Calculated properties

bare cubic TaN(100), distorted, surface Ta atom (bonded to 5 N, and to O of the adsorbate; 0.1 Å below the adsorbate-free surface's top heavy atom; one of 4 alike) beside intact adsorbed RuO4, coverage 0.65 per nm² by r²SCAN on r²SCAN+rVV10 geometries (remark: the thin slab distorts; the surface is metastable, as it has a lower form; partly dissociated, with a bond stretched by over 18%; may be in another magnetic state; a bond of the surface opens) -> Bader charge of Ta (ground state) 2.25 e, Bader charge of Ta (with the core hole, counting its charge) 1.84 e